Calculated properties

GW (G0W0@PBE) gives HfTiO4 in P-4m2 (on the lattice of HfZrO4) a calculated band gap of 3.4 eV. When HfTiO4 (orthorhombic, Pbcn) is measured, the optical gap is 3.42 eV (film, annealed, indirect allowed transition, XPS Hf:Ti 0.38:0.62, optical absorption). PBE+D3 predicts that ordered In<sub>0.5</sub>Ga<sub>0.5</sub>S<sub>0.5</sub>Se<sub>0.5</sub> in P-6m2, #187 (-3% uniaxial strain along [1-100]) has an energy relative to the unstrained cell of 5.370 meV/atom and a uniaxial stress, positive in tension of -2.130 GPa. WC gives Li2TaNbO6 in R3 (at 4 GPa) a volume of 10 Å³ per atom. r²SCAN+D3(BJ) gives NbNBr in Pmn2<sub>1</sub>, #31 (+0.5% uniaxial strain along [100]) a volume of 21 Å³ per atom. PET-OMAD-S (machine-learned potential) predicts that Fe<sub>2</sub>GeS<sub>2</sub>Se in Pc, #7 (-0.8% uniaxial strain along [001]) has a volume of 14 Å³ per atom. PBE0 predicts that CsRbTiF<sub>6</sub> in P3m1, #156 has a calculated band gap of 7.9 eV. rev-vdW-DF2 predicts that aluminum nitride (AlN) in P6<sub>3</sub>/mmc, #194 has a calculated band gap of 1.8 eV. In the lab, AlN (hexagonal, P63mc) shows a band gap of 5.9 eV (293 K). LDA predicts that ordered Ga<sub>1.5</sub>Al<sub>0.5</sub>O<sub>3</sub> in R3, #146 (+1.5% biaxial strain in the (0001) plane) has a mean electron effective mass of 0.24 electron masses.